Compound, Space group, Case, Theory, Result
intermetallic ZrZn2, Fd-3m, lattice fixed to that of TaZn2, PBE, density of states at the Fermi level 1.376 states/eV per atom
CSi3, P-4m2, at a pressure of 9 GPa, PBE, density of states at the Fermi level 0.151 states/eV per atom; mean Fermi velocity 3.672 10⁵ m/s
AuSbS2, C2/m, at a pressure of 0.5 GPa, r2SCAN, density of states at the Fermi level 0.204 states/eV per atom; mean Fermi velocity 8.077 10⁵ m/s
ScTiN2 (scandium titanium nitride), P4/mmm, -, PBEsol, density of states at the Fermi level 0.282 states/eV per atom; mean Fermi velocity 6.626 10⁵ m/s; shear modulus (Hill average) 191.1 GPa; Young's modulus (Hill average) 458.3 GPa; elastic constant C11 497.4 GPa; elastic constant C12 145.3 GPa